isolated Ag adatom on strained Pt(111) (in-plane εxx = εyy = −3%) / r²SCAN+rVV10 (remark: the program warned about an electronic state) / distance to the closest Pt atom at the transition state for the easiest surface hop 2.65 Å / height above the topmost atom of the clean surface at the saddle point of the lowest-barrier hop 2.20 Å / Bader partial charge at the lowest-barrier hop's transition state 0.37 e / size of the adatom's Hirshfeld spin moment at the activated state of the easiest hop 0.00 μ_B